Simulation summary

Compound; Symmetry; Case; measured; Functional; Result
ordered SnSe0.5Te0.5; Pmn21, #31; -; -; mTASK; theoretical smallest valence-to-conduction band gap at the same k-point 1.429 eV
CsAgO2; Pmmm; -; -; r2SCAN; ΔE_f -0.71 eV per atom
TaNi4 intermetallic; R-3m, #166; -; -; BEEF-vdW; "electronic DOS in a window of about ±0.2 eV centered on the Fermi energy 1.568 states/eV per atom; spin polarisation near the Fermi level -53.52 %; largest atomic spin magnetic moment 0.629 μ_B"
ZnTa2O6 (zinc tantalum oxide); P42/mnm, #136; +0.5% biaxial strain parallel to (100); unstrained ZnTa2O6 (Pbcn): band gap 4.36 eV; B3PW91; "theoretical smallest valence-to-conduction band gap at the same k-point 4.702 eV; median energy of optical excitations 9.026 eV"